Simulation summary

Zr2Sc4VTe2 in No. 38 by r2SCAN meta-GGA => crystal density 5.482 g/cc, average nearest-neighbor distance ⟨d_NN⟩ 2.867 Å, unit-cell parameter a 3.908 Å, lattice constant b 13.30 Å, lattice parameter c 7.790 Å, avg. distance from Zr to its 2 NNs 2.671 Å
Ca2PbTiO6 in No. 87 by DFT (PBEsol) => crystal density 5.761 g/cc, average nearest-neighbor distance ⟨d_NN⟩ 2.057 Å, unit-cell parameter a 5.543 Å, lattice parameter c 8.091 Å, avg. distance from Ca to its 8 NNs 2.606 Å